First-principles data

We ran r²SCAN on r²SCAN+rVV10 geometries on a Si atom (in Cl4Si2; bonded to Cl and Si, and to 2 O of the surface) of the adsorbed product of the step O-H* + O-Si(SiCl3)Cl2* → (O)2Si(SiCl3)Cl* + HCl (earlier: Si2Cl6 binds at O-H and loses Cl as HCl; SiCl3 = trichlorosilyl) on OH-terminated amorphous InGaZnO₄ (6.9 OH nm⁻²) (coverage = 0.86/nm2) (remark: one small patch, and a learned potential made the glass; the surface is metastable, as it has a lower form; the product may have lower forms) and found that its Si Bader charge (ground state) is 2.57 e, its Q_Bader of Si (final state, incl. core-hole charge) is 1.91 e and its ΔN_Bader of the adsorbate (core-hole state minus ground state, overestimates charge transfer) is 0.47.
When a Si atom (in Cl2Si; bonded to 2 Cl, and to N of the surface) of the adsorbed product of the step N-SiCl3* + H → N-SiCl2* + HCl (earlier: SiCl4 binds at N-H and loses Cl as HCl) on β-Si₃N₄(0001) (6.0 NH₂/nm², 6.0 NH/nm²) (coverage = 0.67/nm2) is calculated with r²SCAN on r²SCAN+rVV10 geometries (remark: the product may have lower forms), the Si Bader charge (ground state) is 2.19 e and the ground-state local spin moment of Si is 0.27 μ_B.
When a surface Si atom (bonded to H, 4 Ni and Si; 0.1 Å above the adsorbate-free surface's top heavy atom) beside reacted GeH4 (split into GeH3 (on Ni and Si) and H (on Si)) on bare NiSi(010), in the setting Pnma, whose b is the shortest axis (coverage 0.89 per nm²) is calculated with r²SCAN on r²SCAN+rVV10 geometries (remark: the thin slab distorts; the surface is metastable, as it has a lower form; other products may be lower), the Si Bader charge (ground state) is 0.84 e and the Q_Bader of Si (final state, incl. core-hole charge) is -0.08 e.
We ran r²SCAN on r²SCAN+rVV10 geometries on a surface Si atom (bonded to 3 Si, and to I of the adsorbate; 1.9 Å below the adsorbate-free surface's top heavy atom) beside reacted HfI4 (split into ClHfI3 (with Cl from the slab, with no bond to the surface) and I (on Si)) on Cl-terminated Si(100)-(2×1) (one Cl per dimer atom) (coverage = 0.85/nm2) (remark: other products may be lower) and found that its Si Bader charge (ground state) is 0.46 e and its Q_Bader of Si (final state, incl. core-hole charge) is -0.94 e.
We ran r²SCAN on r²SCAN+rVV10 geometries on a surface Si atom (bonded to 3 Co and 2 Si, and to O of the adsorbate; 0.2 Å below the adsorbate-free surface's top heavy atom) beside intact adsorbed CF3COOH on bare CoSi2(111), ending in a Si-Co-Si trilayer (coverage 0.91 per nm²) (remark: at best metastable, as a reacted form is lower) and found that its Si Bader charge (ground state) is 0.99 e and its Q_Bader of Si (final state, incl. core-hole charge) is 0.22 e.
We ran r2SCAN meta-GGA on the complex formed by gallium on the silicon site and germanium on the silicon site in quartz (silicon dioxide) (space group P3₂21) (charge state -1) and found that its Bader charge on a single Si atom at 4.5 Å from the defect centre is 3.25 e.
When N on C's site in 4H-SiC (space group P63mc) (4H polytype, charge +1, on the C site with 4 Si at 1.88 to 1.90 Å, atom: Si with 3 C at 1.86 to 1.87 Å and 1 N at 1.91 Å, 1.9 Å from the defect) is calculated with r2SCAN meta-GGA, the net Bader charge on Si in the ground state is 2.77 e and the shift in the QTAIM atomic charge of Si from its value in the defect-free crystal is 0.03 e.